* polar orthorhombic (Pca21) HfO2 with N on 1.56% of the anion sites and H on 1.56% of the anion sites, stress-free, Hf32O62NH cell, single domain, axis 1 the long one and 3 along the polarization as counted from fluorite: r²SCAN+rVV10 clamped-ion term e33^(0) 0.62 C/m2, ion-relaxation contribution to e33 -1.83 C/m2, clamped-ion elastic modulus C33 454 GPa
* polar orthorhombic Hf0.5Zr0.5O2 (space group 29) with cation-site Pr at 18.8% and compensating O vacancies on 4.69% of the O sublattice, zero external stress, one Hf13Zr13Pr6O61 SQS supercell, one domain, index 1 for the long axis and 3 for the polar axis, pointing along P relative to fluorite: r²SCAN+rVV10 (remark: the polar phase is strongly distorted) clamped-ion term e33^(0) 0.34 C/m2, ion-relaxation contribution to e33 -0.40 C/m2, clamped-ion elastic modulus C33 409 GPa
* wz-ZnO with In and compensating vacancies on 8.33% and 4.17% of the cation lattice sites, respectively, 0 GPa, Zn42In4O48 quasirandom supercell, single configuration, one polar domain: r²SCAN+rVV10 clamped-ion term e33^(0) -0.58 C/m2, ion-relaxation contribution to e33 2.49 C/m2, clamped-ion elastic modulus C33 289 GPa